{"formula": "orthorhombic ordered Ga0.6Al0.4P0.6Sb0.4", "sg": "Imm2, no. 44", "xc": "HSE", "unit-cell parameter a [Å]": 4.054, "b-axis length [Å]": 20.36, "lattice parameter c [Å]": 5.702, "crystallographic density D_x [g/cm³]": 4.232, "mean nearest-neighbor separation [Å]": 2.420, "mean bond length at the Ga site for 4-fold coordination [Å]": 2.502}
{"formula": "monoclinic tritin tetraoxide", "sg": "P2_1/c, no. 14", "xc": "r²SCAN+rVV10", "unit-cell parameter a [Å]": 8.145, "b-axis length [Å]": 4.844, "lattice parameter c [Å]": 5.751, "crystallographic density D_x [g/cm³]": 6.171, "mean nearest-neighbor separation [Å]": 2.066, "cell angle beta (conventional cell) [degrees]": 94.87}
{"formula": "monoclinic SnZrHf2Se8", "sg": "C2/m, no. 12", "xc": "r²SCAN+rVV10", "unit-cell parameter a [Å]": 12.41, "b-axis length [Å]": 7.581, "lattice parameter c [Å]": 9.037, "crystallographic density D_x [g/cm³]": 6.437, "mean nearest-neighbor separation [Å]": 2.680, "cell angle beta (conventional cell) [degrees]": 133.3}
{"formula": "La3Tl3Se2STe3", "sg": "Cm", "xc": "GGA-PBEsol", "unit-cell parameter a [Å]": 7.701, "b-axis length [Å]": 13.34, "lattice parameter c [Å]": 8.111, "crystallographic density D_x [g/cm³]": 6.735, "mean nearest-neighbor separation [Å]": 3.073, "cell angle beta (conventional cell) [degrees]": 108.5}
{"formula": "tetragonal K2RbH2F", "sg": "I4/mmm, no. 139", "xc": "r²SCAN", "unit-cell parameter a [Å]": 3.989, "lattice parameter c [Å]": 16.88, "crystallographic density D_x [g/cm³]": 2.284, "mean nearest-neighbor separation [Å]": 2.789}
{"formula": "monoclinic GaAuSe2", "sg": "C2/m, no. 12", "xc": "GGA-PBEsol", "unit-cell parameter a [Å]": 6.565, "b-axis length [Å]": 3.791, "lattice parameter c [Å]": 7.814, "crystallographic density D_x [g/cm³]": 7.551, "mean nearest-neighbor separation [Å]": 2.439, "mean bond length at the Ga site for 6-fold coordination [Å]": 2.576}
{"formula": "Ag2CuSbS4", "sg": "I-42m", "xc": "r²SCAN", "unit-cell parameter a [Å]": 5.451, "lattice parameter c [Å]": 12.05, "crystallographic density D_x [g/cm³]": 4.910, "mean nearest-neighbor separation [Å]": 2.378}
{"formula": "PdNiSn4", "sg": "P4/mmm", "case": "at 6 GPa", "xc": "r²SCAN", "unit-cell parameter a [Å]": 4.391, "lattice parameter c [Å]": 6.294, "crystallographic density D_x [g/cm³]": 8.757, "mean nearest-neighbor separation [Å]": 2.679, "shortest Ni–neighbor distance in the first coordination shell [Å]": 2.668, "longest Ni–neighbour distance in the first coordination sphere [Å]": 2.668}
{"formula": "HfZrTiS6", "sg": "R3", "xc": "r²SCAN+D3(BJ)", "unit-cell parameter a [Å]": 6.190, "lattice parameter c [Å]": 17.41, "crystallographic density D_x [g/cm³]": 4.398, "mean nearest-neighbor separation [Å]": 2.467, "mean bond length at the S site for 3-fold coordination [Å]": 2.509}
{"formula": "scheelite-type CaMoO4", "sg": "I41/a", "case": "-1% biaxial strain in the (001) plane", "xc": "r²SCAN", "unit-cell parameter a [Å]": 5.174, "lattice parameter c [Å]": 11.47, "crystallographic density D_x [g/cm³]": 4.326, "mean nearest-neighbor separation [Å]": 1.885, "shortest Ca–neighbor distance in the first coordination shell [Å]": 2.434, "longest Ca–neighbour distance in the first coordination sphere [Å]": 2.447, "observed": "unstrained CaMoO4 (scheelite, I41/a): a = 5.226, c = 11.43 Å (298 K, X-ray diffraction); unstrained CaMoO4 (tetragonal, I41/a): density = 4.255 g/cm³ (X-ray density)"}
{"formula": "monoclinic ordered In0.75Al0.25P0.5As0.5", "sg": "Cm, no. 8", "xc": "HSE", "unit-cell parameter a [Å]": 13.80, "b-axis length [Å]": 4.160, "lattice parameter c [Å]": 7.230, "crystallographic density D_x [g/cm³]": 4.739, "mean nearest-neighbor separation [Å]": 2.494, "cell angle beta (conventional cell) [degrees]": 100.1}
{"formula": "tetragonal ZrHfCN", "sg": "P4/mmm, no. 123", "xc": "r²SCAN", "unit-cell parameter a [Å]": 3.263, "lattice parameter c [Å]": 4.605, "crystallographic density D_x [g/cm³]": 10.02, "mean nearest-neighbor separation [Å]": 2.302}